Simulation summary

compound, system, method, remark, result
a single Cu adatom on Ru(0001) under 3% of biaxial compression, -, transition-state theory on r²SCAN+rVV10, not checked against measurements, single-path hopping rate in the most favorable direction at 25 °C 3.1e+10 s⁻¹; single-path hopping rate in the most favorable direction at 100 °C 7.1e+10 s⁻¹
a free-standing (001) film of 6 cation layers cut from β (C2/m) Ga2O3, "indexed on a 12.2 × 3.0 × 5.8 Å cell, 2×1 cell, with 1 × (O replaced by 2 F) on each face per 37 Å² cell", r²SCAN+rVV10, not checked against measurements; the k-mesh can miss a band edge, E_vac − E_CBM(bulk) averaged over both faces 5.64 eV
bare α-Al2O3 (0001) substrate, "C atom (bonded to 3 H and Si; one of 3 alike) of intact adsorbed SiMe3(NMe2), coverage 0.73 per nm²", r²SCAN ΔSCF on r²SCAN+rVV10 geometries, not checked against measurements, "ΔBE(C 1s) vs. C bonded to 3 H and 1 Si in Me3SiNMe2(g) -0.28 eV; initial-state component of the C 1s chemical shift with respect to C with one Si and 3 H neighbours in N,N-dimethyltrimethylsilylamine vapour 0.59 eV; C 1s binding energy shift due to final-state screening (reference: carbon attached to 3 H and one Si in an isolated SiMe3(NMe2) molecule) -0.87 eV"
amorphous 1:2:1 indium-gallium-zinc oxide, "O atom (bonded to 1 In and 2 Ga; 3.94 Å from the defect) at an O vacancy (charge +2; the missing O was bonded to 1 Ga and 3 Zn; nearest metals Zn at 2.2 Å, Zn at 2.4 Å, Ga at 2.7 Å, Zn at 2.9 Å and In at 3.5 Å)", r2SCAN, such values missed their lab check; a learned potential made the glass, C_Q(¹⁷O) 4.32 MHz; quadrupolar asymmetry parameter ηQ 0.36
wurtzite AlN, "Si-for-N substitution, charge 0, spin 1/2, about C1 symmetry, nucleus: Al with 4 N at 1.87 to 1.90 Å, 4.84 Å from the atom with the most spin, mean of 2 alike", r²SCAN on HSE06 geometries, -, Voronoi spin population of the atom 0.006 electrons
gaseous PtMe2, name: dimethylplatinum, ωB97X-D3(BJ), -, r(Pt-C) (center to ligand) 1.971 angstrom; bond angle ∠(C–Pt–C) 102 °
gas-phase dissociative electron attachment e⁻ + SiMe2(OSiMe3) → SiMe(OSiMe3) + CH3⁻, -, B2GP-PLYP-D3(BJ)//ωB97X-D3(BJ), not checked against measurements, 0 K thermochemical threshold energy 2.35 eV
methylated a-SiO2 (SiOCH model) with 2.8 Si-CH3 and 1.4 OH per nm², "benzotriazole adsorbed, 1.45 nm² cell", r²SCAN+rVV10, not checked against measurements; one patch of a glass that a learned potential made; the slab may have a lower form, ΔE_ads for the molecularly adsorbed state (negative = stable) -0.94 eV
dissociation of adsorbed CH3C(N)(O)N into adsorbed CH3C(O)N and N on Cu(111), -, optB88-vdW//rev-vdW-DF2, the same calculation in rev-vdW-DF2 missed its lab check, activation barrier relative to the adsorbed reactant 0.15 eV
V_O filled by one H in low-density amorphous InGaZnO4 (mass density 5.24 g/cm³), "mean over sites, Fermi level at the conduction band minimum, against ½O2 and ½H2", DD-PBE0, a learned potential made the glass; not checked against measurements, charged-state formation energy (q = +1) 3.85 eV
(001)-oriented monoclinic HfO2 with an aminated surface of 3.8 NH2 bridges and 3.8 OH bridges per nm², "reaction SiMe3(NMe2) → SiMe3* + NMe2* (SiMe3(NMe2) = (dimethylamino)trimethylsilane), 1.06 nm² cell", optB88-vdW//r²SCAN+rVV10, not checked against measurements; the slab has a lower form, "ΔE, separated reactants → adsorbed products 0.17 eV"
InP(110) (initially clean) + 6.1 HBr(ads) per nm², 1.47 nm² cell, HSE06//r²SCAN+rVV10, "a rebuilt layer, which a real surface needn't reach; r2SCAN+rVV10 missed its lab check on level shifts", VBM of the upper half of the slab vs. vacuum -7.54 eV; local LUMO energy in the slab's upper half (vacuum level as zero) -5.31 eV
gaseous AlMe2(Me-amd), "name: (N,N'-dimethylacetamidinato)dimethylaluminium", ωB97M-V without VV10//ωB97X-D3(BJ), not checked against measurements, "α_iso (static, electronic) 17.3 Å3"
amorphous In-Zn-O with In:Zn = 5:1, "O atom (bonded to 3 In and 1 Zn; 3.29 Å from the defect) at an O vacancy (charge 0; the missing O was bonded to 4 In; nearest metals In at 1.8 Å, In at 2.0 Å, In at 2.8 Å, In at 2.8 Å and In at 3.7 Å)", LAK on r²SCAN geometries, such values missed their lab check; a learned potential made the glass; the structure isn't a minimum in HSE06; it may ionize in a larger cell; includes a lasting rearrangement of the glass, C_Q(¹⁷O) 3.62 MHz
near-interfacial oxygen vacancy in the HfSiO4/Si(001) system, "5.7 Å into the amorphous HfSiO4 from interface 2, the lower (001) face of Si against HfSiO4, at a site bonded to 2 Si", HISS, one site in one model; not converged with the cell's size; a lower structure may be missing; the same calculation in HSE06 missed its lab check, "trap energy ET − EV for the +2/0 transition, referenced to the Si valence band 0.04 eV"
a 3-atom W cluster on bare β-Si3N4(0001), "lowest form found, unreacted with the surface", PBEsol, "the same calculation in r2SCAN+rVV10 missed its lab check; an atom lies within the surface; rests on an intact structure that is metastable against reacting with the surface; the surface is metastable, as it has a lower form", "reaction energy for cluster(N) → cluster(N−1) + isolated adatom, all adsorbed 0.02 eV"
"vacancy-compensated Ni-doped Hf0.5Zr0.5O2 (monoclinic, P21/c) with 9.38% Ni on cation sites and 4.69% vacancies on O sites", "stress-free, one quasi-random Zr15Hf14Ni3O61 cell", HSE06, -, mean static relative permittivity at constant strain 17.5; lowest principal static κ at fixed strain 15.2; intermediate principal value of the clamped static dielectric tensor 18.1; highest principal component of the static clamped-strain permittivity 19.1
gas-phase ligand exchange Rh(cod)Cp + AlCl3 → Rh(cod)Cl + AlCpCl2, "cod: 1,5-cyclooctadiene", ωB97M-V//ωB97X-D3(BJ), -, Eckart-barrier tunneling enhancement factor at the highest saddle point at 100 °C 1; Eckart-barrier tunneling enhancement factor at the highest saddle point at 200 °C 1; Eckart-barrier tunneling enhancement factor at the highest saddle point at 300 °C 1; Eckart-barrier tunneling enhancement factor at the highest saddle point at 400 °C 1
SnO2 (P42/mnm) with P on 4.17% of the Sn sites (1.1×10²¹ cm⁻³), "periodic array of neutral dopants, at the undoped r2SCAN lattice, no spin-orbit coupling", LAK on r²SCAN geometries, not checked against measurements, change in energy with doping of the lowest level arising from valence band edge splitting -0.300 eV; lowest-sublevel spectral weight of the split valence band edge Ev 10 %; change in energy with doping of the next-to-lowest level arising from valence band edge splitting 0.113 eV; spectral weight of the second-lowest VBM-derived level 86 %
gaseous Mg(SiH3)2⁻, "doublet, anion of: bis(silyl)magnesium", ωB97X-D3(BJ), -, r(Mg-Si) (center to ligand) 2.650 angstrom; bond angle ∠(Si–Mg–Si) 116 °
gas-phase dissociative ionization e⁻ + Nb(OEt) → Nb⁺ + OEt + 2 e⁻, -, CCSD(T)//ωB97X-D3(BJ), not checked against measurements; an atom's spin-orbit lowering may be too small; a structure keeps a stray imaginary mode, 0 K thermochemical threshold energy 11.08 eV
gas-phase dissociation GeMe2(vinyl)⁻ → GeMe(vinyl) + CH3⁻, -, ωB97M-V//ωB97X-D3(BJ), not checked against measurements, ΔE_diss(0 K) 3.24 eV
cubic SrTiO3, "Cu interstitial, with the pure elements as reservoirs", rev-vdW-DF2 with HSE06 band edges, a lower state may be missing; not checked against measurements, formation energy (EF = Eg/2) 2.65 eV; favored charge state for the Fermi level at the gap center 2 e
"initially bare cubic TaN(100), after replacing 1.3 N per nm² by O", "reaction N(surface) + 1/2 O2(g) → O(surface) + 1/2 N2(g), 0.77 nm² cell", rev-vdW-DF2//r²SCAN+rVV10, "not checked against measurements; a rebuilt layer, which a real surface needn't reach; r2SCAN+rVV10's magnetism here may be an artefact; the starting surface has a lower form", mean energy change of the reaction on going from zero to this coverage -2.44 eV